Simulation summary

compound	symmetry	functional	remark	result
trigonal CdPbTeO<sub>6</sub>	P312	LAK	doubtful	hole mass (harmonic mean over directions) 4.837 m_e
YInO3	Cm	r2SCAN+D3(BJ)-ATM	doubtful	hole mass (harmonic mean over directions) 3.668 m_e
monoclinic MgGe<sub>4</sub>O<sub>9</sub>	C2	r2SCAN+rVV10	-	hole mass (harmonic mean over directions) 5.175 m_e
monoclinic SrMg<sub>2</sub>Zr<sub>3</sub>N<sub>6</sub>	C2/m	DFT-r2SCAN	-	hole mass (harmonic mean over directions) 0.456 m_e; shear modulus (Hill average) 114.1 GPa; Young's modulus (Hill average) 281.1 GPa; highest zone-centre vibration of the computed cell 647.6 cm⁻¹; energy of mixing from SrZrN2 and MgZrN2 in the R-3m structure 92.93 meV/atom; Poisson's ratio (Hill average) 0.232
Mg2Si2GeO8	C2	r2SCAN+D3(BJ)-ATM	-	hole mass (harmonic mean over directions) 2.816 m_e
orthorhombic MgZn<sub>3</sub>S<sub>2</sub>Te<sub>2</sub>	Amm2	PBEsol+D3(BJ)	-	hole mass (harmonic mean over directions) 0.323 m_e; shear modulus (Hill average) 20.10 GPa; Young's modulus (Hill average) 54.37 GPa; Poisson's ratio (Hill average) 0.352; longitudinal speed of sound in a polycrystal 4.294 km/s
K4Se3S	P3m1	MS2	-	hole mass (harmonic mean over directions) 1.110 m_e
cubic RbKNaBi	F-43m	SCAN+rVV10	-	hole mass (harmonic mean over directions) 0.195 m_e
K2TaSBr5	I4mm	DFT-PBEsol	doubtful	hole mass (harmonic mean over directions) 1.127 m_e
rhombohedral AuAlS<sub>2</sub>	R-3m	rev-vdW-DF2	-	hole mass (harmonic mean over directions) 0.629 m_e; shear modulus (Hill average) 29.86 GPa; Young's modulus (Hill average) 80.00 GPa; elastic constant C11 114.9 GPa; elastic constant C12 36.75 GPa
KRbAl2Se4	Pm	DFT-r2SCAN	-	hole mass (harmonic mean over directions) 2.067 m_e
tetragonal Ga<sub>3</sub>BN<sub>2</sub>P<sub>2</sub>	P-4m2	DFT-PBEsol	doubtful: the gap is so narrow that the bands may be inverted	hole mass (harmonic mean over directions) 0.216 m_e
monoclinic LaAuS<sub>2</sub>O	P2<sub>1</sub>	DFT-r2SCAN	doubtful	hole mass (harmonic mean over directions) 2.058 m_e
Al5As3Sb2	Imm2	DFT-PBEsol	-	hole mass (harmonic mean over directions) 0.307 m_e; shear modulus (Hill average) 34.37 GPa; Young's modulus (Hill average) 87.33 GPa; Poisson's ratio (Hill average) 0.270; Vickers hardness (empirical estimate) 5.190 GPa
monoclinic ZnSbO<sub>2</sub>I	P2<sub>1</sub>/m	DFT-PBEsol	doubtful	hole mass (harmonic mean over directions) 0.891 m_e
trigonal Mg<sub>2</sub>Cd<sub>2</sub>S<sub>3</sub>Se	P3m1	DFT-PBEsol	-	hole mass (harmonic mean over directions) 0.427 m_e; shear modulus (Hill average) 16.49 GPa; Young's modulus (Hill average) 45.05 GPa; elastic constant C11 80.24 GPa; elastic constant C12 47.89 GPa
CsRbSb2F8	C2, monoclinic	DFT-PBEsol	doubtful	hole mass (harmonic mean over directions) 6.557 m_e
triclinic CdGaAlSSe<sub>3</sub>	P1	TM	doubtful: the cell isn't fully relaxed	hole mass (harmonic mean over directions) 0.473 m_e
rhombohedral InGa<sub>5</sub>NP<sub>4</sub>As	R3	DFT-r2SCAN	-	hole mass (harmonic mean over directions) 0.241 m_e; highest zone-centre vibration of the computed cell 508.4 cm⁻¹; energy of mixing from In6NP4As and Ga6NP4As in the R3 structure 2.598 meV/atom
tetragonal YScAs<sub>2</sub>O<sub>8</sub>	I-4m2	DFT-PBEsol	-	hole mass (harmonic mean over directions) 2.673 m_e; shear modulus (Hill average) 63.00 GPa; Young's modulus (Hill average) 164.7 GPa; elastic constant C11 241.9 GPa; elastic constant C12 48.33 GPa; elastic constant C13 101.1 GPa
trigonal LiScSTe	P3m1	mBEEF	doubtful: the cell isn't fully relaxed	hole mass (harmonic mean over directions) 0.361 m_e
orthorhombic BeZn<sub>3</sub>S<sub>2</sub>Te<sub>2</sub>	Amm2	EV93	-	hole mass (harmonic mean over directions) 0.364 m_e
RbTlInNbTe4	I222	DFT-PBEsol	-	hole mass (harmonic mean over directions) 0.417 m_e; shear modulus (Hill average) 5.38 GPa; Young's modulus (Hill average) 14.63 GPa; Poisson's ratio (Hill average) 0.360; longitudinal speed of sound in a polycrystal 2.044 km/s
Ac4N2S3	C2/m	TASK	-	hole mass (harmonic mean over directions) 1.219 m_e
tetragonal K<sub>5</sub>AgO<sub>2</sub>Po	P4/mmm	DFT (LDA)	-	hole mass (harmonic mean over directions) 1.093 m_e; shear modulus (Hill average) 12.32 GPa; Young's modulus (Hill average) 32.11 GPa; elastic constant C11 49.30 GPa; elastic constant C12 10.60 GPa
trigonal BaBeAsH	P3m1	DFT-PBEsol	-	hole mass (harmonic mean over directions) 1.717 m_e
Gd6TeO12	R-3	DFT-PBEsol	-	hole mass (harmonic mean over directions) 2.008 m_e; shear modulus (Hill average) 67.67 GPa; Young's modulus (Hill average) 176.0 GPa; elastic constant C11 235.6 GPa; elastic constant C12 114.4 GPa; elastic constant C13 93.76 GPa
monoclinic LaBiInS<sub>4</sub>Cl	Cm	DFT-PBEsol	doubtful	hole mass (harmonic mean over directions) 0.880 m_e
triclinic GePbSi<sub>3</sub>C<sub>4</sub>Sn	P1	DFT-HSE06	-	hole mass (harmonic mean over directions) 0.339 m_e
tetragonal NaCu<sub>2</sub>VSe<sub>4</sub>	P-42m	BLYP	doubtful	hole mass (harmonic mean over directions) 0.798 m_e
rhombohedral ScInSSe	R3m	mTASK	-	hole mass (harmonic mean over directions) 0.273 m_e
rhombohedral CdLaLuSiO<sub>6</sub>	R3	DFT-PBEsol	-	hole mass (harmonic mean over directions) 2.269 m_e; shear modulus (Hill average) 57.85 GPa; Young's modulus (Hill average) 154.4 GPa; elastic constant C11 274.1 GPa; elastic constant C12 137.1 GPa